Formula; Space group; Case; Theory; Remark; Result
gaseous SiMe(CF3); -; name: methyl(trifluoromethyl)silicon; ωB97M-V//ωB97X-D3(BJ); -; r_rms of the orbital vacated on vertical ionisation 1.7 angstrom
wurtzite GaN with Sc on 16.7% of the cation sites; -; (0001) film at +2% biaxial strain, one quasi-random Ga40Sc8N48 cell, lowest unconstrained path found for polarization reversal in 48 formula units; r2SCAN; not checked against measurements; polarisation switching barrier 87.8 meV per formula unit
gas-phase reaction Ta(NEt)(OiPr)3 → Ta(NEt)(OH)(OiPr)2 + propene; -; -; r2SCAN-D4//PBE0-D3(BJ); not checked against measurements; one-step activation enthalpy at 298 K 230.5 kJ mol⁻¹
amorphous In-Zn oxide (In:Zn = 1:2); -; "O atom (bonded to 3 In; to 3 In and 1 Zn without the defect; 2.07 Å from the defect) at an O vacancy (charge +2; the missing O was bonded to 4 In; nearest metals In at 2.4 Å, In at 2.4 Å, In at 2.5 Å, In at 2.7 Å and Zn at 3.0 Å)"; r2SCAN; "not checked against measurements; a learned potential made the glass; the structure isn't a minimum in HSE06; without the cell's charged background, about 0.2 eV higher per unit of positive charge; with the core hole its sign may differ"; "initial-state ΔBE(O 1s) vs. the O mean in the defect-free film -0.02 eV; change in the atom's initial-state O 1s binding energy on introducing the defect 0.18 eV"
NaZnSb; P4/nmm, tetragonal; r2SCAN-relaxed structure; r2SCAN; it has a gap, or nearly one, in some functional, so may be no metal; "G/A (ballistic) across (001) 0.0165 ×10¹⁵ S/m²; G/A (ballistic) across (100) 0.0579 ×10¹⁵ S/m²; G/A (ballistic) across (110) 0.0641 ×10¹⁵ S/m²; G/A (ballistic) across (101) 0.0524 ×10¹⁵ S/m²; G/A (ballistic) across (111) 0.0597 ×10¹⁵ S/m²"
the reaction Ru(CH3NC(CH3)NCH2)* → Ru* + CH3NC(CH3)NCH2* on Ru(10-11); -; -; rev-vdW-DF2; this method puts whole depositions too far uphill; energy change of the surface reaction, each species adsorbed on its own -0.34 eV
gaseous Ga(tBu)2⁺; -; singlet, cation of: bis(tert-butyl)gallium; ωB97X-D3(BJ); -; "Hirshfeld charge on Ga 0.73 e; Hirshfeld charge on each tert-butyl ligand 0.13 e"
unsupported 8-cation-layer (101) slab cleaved from ferroelectric o-HfO2 (Pca21); -; c as the polar axis, uptake of 3 HF per surface in a 36 Å² cell; r2SCAN+rVV10; "the same calculation in HSE06 missed its lab check; it may have no barrier to the lower form; sensitive to the arrangement of H; only metastable; the k-mesh can miss a band edge"; "ionisation energy from the bulk band edge (polarisation's positive face) 6.54 eV; IP (bulk VBM, P⁻ surface) 8.61 eV"
gas-phase dissociative ionization e⁻ + MgH(tBu) → MgH + tBu⁺ + 2 e⁻; -; -; ωB97M-V//ωB97X-D3(BJ); not checked against measurements; thermodynamic threshold (T = 0 K) 8.70 eV
transition state of the gas-phase reaction HfCpCl3 + SiH(OSiH3)3 → HfHCpCl2 + SiCl(OSiH3)3; -; "singlet path; second reactant: a molecular model of a hydride; surface modeled: silica"; ωB97X-D3(BJ); another of the model's groups binds in the highest saddle, which may lie too low; "r(Si–Cl) for the bond being formed 2.30 angstrom; forming-bond Si-Cl Mayer BO 0.68"
AlN(0001), with NH2 on three in four of the top Al atoms and NH3 on the rest; -; MoO2Br2 adsorbed, 1.00 nm² cell; transition-state theory on HSE06-D3(BJ)//r2SCAN+rVV10; "not checked against measurements; includes a surface proton's move; the polar slab has an unscreened field"; "Arrhenius Ea for molecular desorption at 250 °C 1.00 eV; decadic logarithm of the molecular desorption rate constant in s⁻¹ at 150 °C 7.0; decadic logarithm of the molecular desorption rate constant in s⁻¹ at 250 °C 9.3; decadic logarithm of the molecular desorption rate constant in s⁻¹ at 350 °C 10.9; decadic logarithm of the molecular desorption rate constant in s⁻¹ at 450 °C 12.0"
CH3N(CH2)CH3* dissociation to CH3N(CH2)CH2* + H* at the (111) surface of platinum; -; -; harmonic transition-state theory on r2SCAN+rVV10//rev-vdW-DF2; the same calculation in rev-vdW-DF2 missed its lab check on barriers; "log10 k_fwd (s⁻¹) at 200 °C 7.7; log10 k_fwd (s⁻¹) at 300 °C 8.9; log10 k_fwd (s⁻¹) at 400 °C 9.8; log10 of the reverse rate constant in s⁻¹ at 300 °C, per site at unit coverages 5.6"
*RhH(PF3)2 → *Rh(PF3)2 + *H on the Al/Rh-terminated RhAl(110) facet; -; -; optB88-vdW//rev-vdW-DF2; the same calculation in rev-vdW-DF2 missed its lab check; energy barrier for the surface reaction from the adsorbed initial state 0.08 eV
one S solute atom at a substitutional site 3.4 Å under the FM Ni(100) surface; -; -; rev-vdW-DF2; -; "height of the sulfur atom over the uppermost atoms of the pristine surface -3.61 angstrom; distance of S from the ideal lattice position 0.21 angstrom; distance from the sulfur atom to its nearest nickel neighbor 2.29 angstrom; Bader charge of the sulfur atom -0.51 e; change in the slab's magnetic moment -1.6 μB; largest shift in a host atom's position 0.06 angstrom"
unpassivated silicon (100) in the p(2×2) tilted-dimer structure; -; "surface Si atom (bonded to 3 Si, and to F of the adsorbate; 0.5 Å below the adsorbate-free surface's top heavy atom) beside intact adsorbed SiMe3F, surface coverage 0.85 nm⁻²"; r2SCAN ΔSCF on r2SCAN+rVV10 geometries; "its lab check passed, but had no case like this; at best metastable, as a reacted form is lower"; "binding energy Eb of the silicon 2p3/2 level with respect to the vacuum level of the surface without adsorbates (calibrated to one measured line) 105.31 eV; Si 2p3/2 binding energy shift relative to the substrate peak 1.06 eV; initial-state Si 2p3/2 chemical shift referenced to the substrate signal 1.01 eV; Si 2p3/2 final-state shift vs. the substrate line 0.05 eV"
HfSiO4 film on the Si(001) substrate; -; "O atom (bonded to 2 Si at 1.64 to 1.65 Å with an angle of 141°; 4.1 Å from the defect's centre; 0.1 Å into the Si from the interface) at a Si dangling bond (backed by three Si) (charge 0; spin moment 1 μB; 0.7 Å into the Si from the interface) in a stack"; HSE06 ΔSCF; "atoms' shifts narrowly missed their lab check; one small model of the interface; the mean of any spin-split line; includes this model's interface dipole"; EB − ⟨EB⟩ for O 1s (average taken inside the amorphous HfSiO4 without the defect) -0.44 eV
a-SiO2 (4.1 Si-CH3/nm²); -; Ta atom (bonded to 5 Cl, and to O of the surface) of intact adsorbed TaCl5, surface coverage 0.69 nm⁻²; HSE06 ΔSCF on r2SCAN+rVV10 geometries; "its lab check passed, but had no case like this; one small patch, and a learned potential made the glass; its calibration, in a metal, may not carry over; less sure for a transition metal in a compound"; binding energy Eb of the tantalum 4f7/2 level with respect to the vacuum level of the surface without adsorbates (calibrated to one measured line) 32.49 eV
B-substituted GaN in the zinc blende structure, with a B cation site fraction of 2.08%; -; 0 GPa, Ga47BN48 quasirandom supercell, single configuration; r2SCAN; not checked against measurements; energy relative to the wurtzite phase 12.4 meV per formula unit
bare (0001)-oriented β-Si3N4 surface; -; Si atom (bonded to 4 H) of intact adsorbed SiH4, surface coverage 0.67 nm⁻²; HSE06 ΔSCF on r2SCAN+rVV10 geometries; "its lab check passed, but had no case like this; the surface is metastable, as it has a lower form; at best metastable, as a reacted form is lower"; "binding energy Eb of the silicon 2p3/2 level with respect to the vacuum level of the surface without adsorbates (calibrated to one measured line) 106.89 eV; Si 2p3/2 binding energy shift relative to the substrate peak 0.08 eV"
2H-MoS2 (P63/mmc) with N on 6.25% of the S sites (2.3×10²¹ cm⁻³); -; bulk layered crystal, periodic array of neutral dopants, at the undoped r2SCAN+rVV10 lattice, no spin-orbit coupling; TASK on r2SCAN+rVV10 geometries; "not checked against measurements; its carriers are neither clearly free nor bound"; "dopant-induced shift of the lowest CBM sublevel 0.060 eV; Bloch spectral weight of the lowest-lying level of the split CB edge 40 %; dopant-induced shift of the second-lowest CBM sublevel 0.156 eV; Bloch spectral weight of the next-to-lowest level of the split CB edge 23 %; ΔE on doping (3rd-lowest sublevel of the split CB edge) 0.260 eV; spectral weight of the third-lowest level into which the conduction band edge splits 20 %"
hydroxylated α-Al2O3(0001), with 15.3 bridging OH per nm²; -; "band of the antisymmetric deformation of CH3 bonded to Si (mixed with the antisymmetric deformation of CH3 bonded to N; 4 modes per cell) at the reacting site after the step O-H* + SiMe2(NMe2)2 → O-SiMe2(NMe2)* + HNMe2, 1.4 nm² cell"; PBEsol; "not checked against measurements; the product may have lower forms"; IR intensity per cell with the field normal to the surface 0.1 km/mol
gas-phase reaction Si(NEtMe)(OMe)3 → Si(NEtMe)(OMe)2 + OMe; -; -; ωB97M(2)//PBE0-D3(BJ); not checked against measurements; DH_298 (bond dissociation enthalpy) 513.2 kJ mol⁻¹
α-AlF3(01-12) with one added AlF3 unit; -; reaction Al* + F* + Hhfac(g) → Al(hfac)* + HF(g) at the added Al atom (originally bonded to 5 F), 1.92 nm² cell; r2SCAN+rVV10; "not checked against measurements; a state may be metastable"; ligand uptake energy (negative = exothermic) -0.66 eV
clean W(110) surface; -; "C atom (in C2H5; bonded to 3 H and C, and to W of the surface; one of 2 alike) of reacted AlEt3 (split into C2H5Al (on W) and 2 × C2H5 (on W)), surface coverage 0.88 nm⁻²"; PBEsol ΔSCF on r2SCAN+rVV10 geometries; "not checked against measurements; other products may be lower"; core-level C 1s binding-energy shift (relative to C bonded to 3 H and C in gaseous AlEt3, after adding the adsorbate-free surface's work function) -0.14 eV